BaP3 [P21/c] / revTPSS / computed E_gap: 1.5 eV